Q: What does MS-PBEl give for a neutral molybdenum vacancy (V_Mo) in C1 Mo1 N4 Nb4 (P3m1, trigonal) (40-atom cell, from the pure elements) (remark: doubtful: it includes the strain energy of another functional's geometry)?
A: The formation energy is 4.8 eV.

Task: estimate the r²SCAN result for substitutional rhenium on the zinc site (Re_Zn) (site 3 of 3) in Mo2 O9 Zn3 (P21/m, monoclinic) (1 in 6) (remark: doubtful: two programs disagree under PBEsol).
Answer: largest local magnetic moment (spin contribution) 0.622 μ_B

Task: estimate the HSE result for Ni2 Si6 Ti1 (P-3m1, trigonal).
Answer: computed band-gap energy 0.0 eV

Task: estimate the HSE result for Nb1 Pd2 (Immm, orthorhombic).
Answer: N(E) within ~0.4 eV of EF 0.507 states/eV per atom

Task: estimate the GGA-PBEsol result for substitutional manganese on the chromium site (Mn_Cr) in Al1 Cr4 W1 (F-43m, cubic) (1 in 16).
Answer: substitutional energy -0.2 eV

Task: estimate the GGA-PBEsol result for Sb4 Se8 Si1 (F-43m, cubic).
Answer: E_onset (α = 10 μm⁻¹) 1.383 eV, R(589 nm) 45.73 %, n at 589 nm 4.878, imaginary refractive index (589 nm) 1.186, n at 193 nm 1.114 and imaginary refractive index (193 nm) 1.898

Task: estimate the r²SCAN result for the (11-20) surface of Ba2 Pt1 (R-3m, rhombohedral) (9.0 Å film).
Answer: average nearest-neighbor distance 2.997 angstrom, slab thickness d between the centres of the outermost atoms 6.790 angstrom and shortest interatomic distance d_min 2.967 angstrom

Task: estimate the HSE result for the (110) surface of Cd2 S1 Se2 Zn1 (Cmc21, orthorhombic) (6.2 Å film).
Answer: average nearest-neighbor distance 2.422 angstrom, slab thickness d between the centres of the outermost atoms 5.865 angstrom and shortest interatomic distance d_min 2.324 angstrom

Q: What does r²SCAN give for a neutral Ta-on-V antisite in TaNb4VC3 (P3m1) (36-atom cell, from the pure elements)?
A: The formation energy is -0.4 eV.

Task: estimate the PET-MAD-S 1.6 (machine-learned potential) result for C1 Mg2 Y6 (C2/m, monoclinic) (remark: doubtful).
Answer: volume per atom 27 Å^3/atom

Q: What does BEEF-vdW give for substitutional carbon on the oxygen site (C_O) (3-fold site) in M-type YTaO4 (12.5% C)?
A: The total spin moment per cell is 2 μ_B and the largest local magnetic moment (spin contribution) is 0.698 μ_B.

Task: estimate the r²SCAN result for substitutional potassium on the strontium site (K_Sr) (8-fold site) in beta-Sr2SiO4 (P21/c, monoclinic) (1 in 8).
Answer: a 5.720 angstrom, b lattice parameter 7.144 angstrom, c 11.14 angstrom, average bond length at the dopant site (8 nearest neighbors) 2.723 angstrom and relative change in volume per atom 2.364 %

Q: What does r2SCAN+rVV10 give for TiCuGeSi (P4/nmm)?
A: The N(E) within ~0.2 eV of EF is 0.490 states/eV per atom.

Q: What does GGA-PBEsol give for the (001) surface of WSi2O6 (C2/c) (4.8 Å film)?
A: The computed band-gap energy is 0.0 eV.

Task: estimate the MVS result for I substituting for Se (site 2 of 4) in TiMo3Se8 (P-6m2) (1 in 24).
Answer: N(E) within ~0.4 eV of EF 0.314 states/eV per atom

Q: What does r2SCAN+D3(BJ) give for the (11-20) surface of ScPd2AgGa2 (P-3m1) (8.8 Å film)?
A: The N(E) within ~0.2 eV of EF is 0.445 states/eV per atom.

Task: estimate the rSCAN result for the (100) surface of Ge1 Sc2 Te4 (I-4m2, tetragonal) (8.7 Å film).
Answer: electron affinity (EA) 4.2 eV

Q: What does mBEEF give for substitutional selenium on the tellurium site (Se_Te) (next to 3 Sb) in Bi1 Sb2 Te3 (P-3m1, trigonal) (1 in 24) (remark: doubtful: it includes the strain energy of another functional's geometry)?
A: The substitutional energy is 0.0 eV.

Task: estimate the GGA-PBEsol result for a neutral nickel vacancy (V_Ni) (site 2 of 2) in Cu1 In1 Ni2 (I-4m2, tetragonal) (32-atom cell, from the pure elements).
Answer: formation energy 0.6 eV

Q: What does HSE give for the (010) surface of YPtAg (Cmcm) (4.8 Å film)?
A: The vacuum work function is 2.6 eV.

Task: estimate the r²SCAN result for substitutional selenium on the nitrogen site (Se_N) (site 3 of 7) in Al3 N7 Sc4 (R3m, rhombohedral) (14.3% Se).
Answer: a 3.112 angstrom, c 55.36 angstrom, average bond length at the dopant site (6 nearest neighbors) 2.654 angstrom and relative change in volume per atom 10.08 %

Task: estimate the vdW-DF-cx result for Ti2AlN MAX phase.
Answer: N(E) within ~0.4 eV of EF 0.445 states/eV per atom

Task: estimate the SOGGA result for the (10-10) surface of Ag2 La1 Sn1 (P63/mmc, hexagonal) (12.4 Å film) (remark: doubtful: it includes the strain energy of another functional's geometry).
Answer: specific surface energy 1.2 J/m²

Q: What does HSE give for a neutral germanium vacancy (V_Ge) (site 1 of 2) in ordered Y4Ge2.5Sn0.5 (I-4, tetragonal) (28-atom cell, from the pure elements) (remark: doubtful: it includes the strain energy of another functional's geometry)?
A: The formation energy is 3.4 eV.